Task: estimate the HSE06 hybrid DFT result for the (110) surface of Cu2Ga2Te3Se [C2] (ending in Cu over Te and Cu, from the bulk band edges).
Answer: E_vac − E_CBM 3.79 eV

Task: estimate the r2SCAN+rVV10 with HSE06 band edges result for N_S in BiIn2GaS6 [P21/m] (reduced coordinates (0.46, 0.25, 0.73), position 2e) (remark: further charges may be stable).
Answer: E(3+/−) - E_VBM 0.50 eV and E_CBM - E(3+/−) 2.22 eV

Q: What does HSE06 hybrid DFT give for Te_Zn in MgZn2Te3 [Cc] (Wyckoff site 4a, x = 0.0, y = 0.25, z = 0.5)?
A: The E(−/2−) - E_VBM is 1.78 eV and the E_CBM - E(−/2−) is 0.81 eV.

Task: estimate the r2SCAN+rVV10 result for a self-trapped hole in C17H17ClN2O3 [P-1].
Answer: polaron binding energy 0.22 eV, level energy relative to the VBM (E − E_VBM) 0.56 eV and distortion energy E_dist 0.34 eV

Task: estimate the HSE06 hybrid DFT result for C18H20CuN4O6(010) [P-1] (H-terminated, with O (out of COH), N, H, C, CH (out of COH), CH, C and C beneath, from the bulk band edges).
Answer: ionization potential 6.00 eV

Task: estimate the HSE06 hybrid DFT result for V_Ag in Ag2Ga2Te3Se [C2].
Answer: E(0/−) - E_VBM 0.03 eV and E_CBM - E(0/−) 1.23 eV

Task: estimate the r2SCAN with HSE06 band edges result for Mg vacancy in Bi2Mg4O9 [P-3c1] (site 4d at 1/3 2/3 0.31, in equilibrium with the phases into which the crystal would decompose) (remark: further charges may be stable).
Answer: energy of defect formation with the Fermi level at the gap centre 3.76 eV

Task: estimate the HSE06 hybrid DFT result for the (Hf_Ga–Ti_Ga) defect complex in β-gallium sesquioxide (remark: shallow levels aren't counted).
Answer: highest thermodynamically stable charge state 2 e and minimum stable charge 1 e

Q: What does r2SCAN with HSE06 band edges give for V_P in FeSi4P4 [P1] (Wyckoff site 1a, x = 0.76, y = 0.64, z = 0.56) (remark: further charges may be stable)?
A: The N_unpaired (q = +1) is 0.00, the N_unpaired (q = 0) is 1 and the N_unpaired (q = -2) is 1.

Q: What does r2SCAN meta-GGA give for double perovskite Sr2GdRuO6(010) (O-terminated, with O and Sr beneath)?
A: The site-projected magnetic moment of the outermost Ru atoms is 1.37 μB and the site-projected magnetic moment of the outermost Gd atoms is 6.73 μB.

Task: estimate the r2SCAN with HSE06 band edges result for P_As in BeSiAsP [I212121] (in the growth regime where the defect forms most readily).
Answer: charge-state 0 formation energy (E_F at the VB maximum) -0.06 eV

Q: What does r2SCAN with HSE06 band edges give for B_Si in K2Si2O5 (dipotassium disilicate) [Cc] (Wyckoff site 4a, x = 0.34, y = 0.48, z = 0.64)?
A: The no-phonon line energy for electron trapping by the defect in charge state 0 is 3.98 eV, the reorganization energy for electron capture by the q = 0 defect is 1.62 eV, the average phonon energy ⟨ħω⟩ for electron trapping at a defect of charge 0 is 88 meV, the Huang–Rhys factor S (lower bound, electron capture, q = 0) is 18.4, the classical barrier for nonradiative electron capture in the 0 charge state is 0.85 eV and the free-to-bound emission peak (radiative electron capture, initial q = 0) is 2.35 eV.

Task: estimate the r2SCAN with HSE06 band edges result for N_O in LaY7O12 [C2/c] (at (0.11, 0.13, 0.76), Wyckoff 8f, defect E_form minimized over allowed chemical potentials).
Answer: charge-state +3 formation energy (E_F at the VB maximum) -2.51 eV, charge-state +2 formation energy (E_F at the VB maximum) -1.32 eV, charge-state 0 formation energy (E_F at the VB maximum) 1.93 eV and charge-state -1 formation energy (E_F at the VB maximum) 4.35 eV

Task: estimate the r2SCAN with HSE06 band edges result for Li_Sr in SrTaF7 [P21/m] (in the growth regime where the defect forms most readily) (remark: further charges may be stable).
Answer: charge-state +1 formation energy (E_F at the VB maximum) 1.58 eV, charge-state 0 formation energy (E_F at the VB maximum) 1.49 eV and charge-state -1 formation energy (E_F at the VB maximum) 4.17 eV

Task: estimate the r2SCAN with HSE06 band edges result for F_O in In7GeIrO8 [F-43m] (lattice site 16e (0.6, 0.6, 0.6), growth environment where the defect forms most readily).
Answer: energy of defect formation with the Fermi level at the gap centre -0.28 eV

Q: What does r2SCAN+rVV10 give for the (001) surface of AuI [P42/ncm] (ending in I over 2 Au)?
A: The calculated energy gap at the surface is 1.59 eV.